Simulation summary

Calculations on S 2p in wurtz-stannite ZnCu<sub>2</sub>SiS<sub>4</sub> (reference: 2H-TaS2, in space group 194) with r2SCAN yield an E<sub>B</sub> measured from E<sub>VBM</sub> of 162.49 eV, a BE shift of 1.68 eV, an initial-state core-level shift of 0.95 eV and a screening contribution to ΔE<sub>B</sub> of 0.74 eV.